formula & symmetry & case & method & remark & result \\
\hline
Hf3Al5B & R32 & - & HSE & - & density of states N(E) averaged over approximately E_F ± 0.4 eV 0.317 states/eV per atom \\
Mg3Hf2TiIr3Ga3 & Imm2 & +3.6% biaxial strain in the (001) plane, other dimensions held & HSE & - & computed electronic band gap 1.27 eV \\
ZrTa2C2 & Immm & - & HSE & - & density of states N(E) averaged over approximately E_F ± 0.2 eV 0.257 states/eV per atom \\
Sc2IrNi & Cmmm & - & HSE & - & density of states N(E) averaged over approximately E_F ± 0.4 eV 0.395 states/eV per atom \\
MnAgGa & P63/mmc & - & r²SCAN & - & density of states N(E) averaged over approximately E_F ± 0.2 eV 0.473 states/eV per atom; spin polarisation near the Fermi level -46.45 %; maximum site-projected spin moment 4.088 μB \\
CaCd2GaAl & C2 & - & rVV10 & - & computed electronic band gap 0.00 eV \\
SiC2N4 & Pn-3m & at 1 gigapascals & DFT-LDA & - & relative permittivity ε_r (electronic contribution, averaged over directions) 2.616; long-wavelength index of refraction (isotropic average) 1.617; optical anisotropy Δn (n_e − n_o) 0.000 \\
TaPt4 & I4/m & - & HSE & - & density of states N(E) averaged over approximately E_F ± 0.4 eV 0.727 states/eV per atom \\
Au5GeSb & P4/mmm & - & HSE & - & computed electronic band gap 0.00 eV \\
ScTi3 & Cmcm & - & rev-vdW-DF2 & doubtful: it includes the strain energy of another functional's geometry & formation energy per atom 0.05 eV per atom \\
WRuIr2 & Amm2 & - & PET-OMat-S (machine-learned potential) & - & Voigt–Reuss–Hill shear modulus 192.5 GPa; Hill-averaged Young's modulus 482.7 GPa; Poisson's ratio (Hill) 0.254; longitudinal acoustic velocity (polycrystalline average) 5.528 km/s; aggregate shear-wave velocity V_S 3.176 km/s; Debye temperature derived from elastic moduli 430.1 K \\
Cu2ZnZrS2Te2 & Fmm2 & at 4 gigapascals & PET-OMat-S (machine-learned potential) & - & softest optical mode frequency at q = 0 (negative if unstable) 61.41 cm⁻¹ \\
W3MoS2Se6 & P3m1 & +1.5% biaxial strain in the (0001) plane, other dimensions held & rVV10 & - & ΔE vs. the undeformed cell 6.348 meV/atom; mean in-plane stress σ_∥ (positive = tensile) 3.185 GPa \\
Hf2Se3Te & P3m1 & -2.25% uniaxial strain along [1-100], other dimensions held & DFT-LDA & - & computed electronic band gap 0.00 eV \\
HfSn3S6Se2 & C2/m & - & AM05 & doubtful: it includes the strain energy of another functional's geometry & formation energy per atom -0.59 eV per atom \\
HfRh2Ni & P4/mmm & - & HSE12 & - & volume per atom 14.1 Å^3/atom \\
YAgSe2 & C2/m & (010)-plane biaxial strain: +1%, cell clamped out of plane & HSE & - & computed lowest direct band-gap energy E_dir 2.674 eV \\
Ta2CoNi3 & R-3m & - & HSE & - & bulk modulus B 250 GPa \\
HfSc3Ta4Ga4 & I4mm & ε_[100] = -3%, uniaxial & HSE & doubtful & ΔE vs. the undeformed cell 16.21 meV/atom \\
CuInSO & C2/m & - & r2SCAN+D3(BJ) & - & volume per atom 17.2 Å^3/atom \\
Ag2PbI4 & C2/m & - & DD-RSH-CAM & - & computed lowest direct band-gap energy E_dir 3.768 eV \\
Fe2InB2 & Cmmm & - & r2SCAN+rVV10 & not the ground state & computed electronic band gap 0.00 eV \\
PtCd3 & C2/m & - & MACE-MPA-0 (machine-learned potential) & - & volume per atom 19.4 Å^3/atom \\
ordered Ba0.5Sr0.25Ca0.25S & P2/m & - & PET-OMAD-S (machine-learned potential) & - & formation energy per atom -2.13 eV per atom \\
BaCaSn & Pnma & - & WC & doubtful: it includes the strain energy of another functional's geometry & formation energy per atom -0.72 eV per atom \\
YNbO4 & Cmmm & - & DFT-LDA & - & hole effective mass m_h* harmonically averaged over directions 2.034 m_0 \\
Be2CuAlTe4 & I-42m & at 1.5 gigapascals & HSE & - & volume per atom 24.3 Å^3/atom \\
SrPdAs & Cmcm & - & r²SCAN & doubtful & density of states N(E) averaged over approximately E_F ± 0.4 eV 0.559 states/eV per atom \\
Ca2Y4SO7 & R3m & - & GGA-PBEsol & - & static dielectric constant ε_0 15.9 \\
IrAl5 & Pmmm & - & r²SCAN & - & density of states N(E) averaged over approximately E_F ± 0.2 eV 0.354 states/eV per atom; Drude ħω_p (rms average over x, y and z) 7.724 eV; directionally averaged resistivity–mean free path product 8.604 10⁻¹⁶ Ω m² \\
IrWO5 & I4mm & - & optB88-vdW+U & doubtful: a missing or small moment may come from starting with too little spin, or none & density of states N(E) averaged over approximately E_F ± 0.2 eV 1.107 states/eV per atom; maximum site-projected spin moment 0.000 μB \\
CsKPdH2 & R3m & - & PET-OMat-S (machine-learned potential) & - & volume per atom 30.2 Å^3/atom \\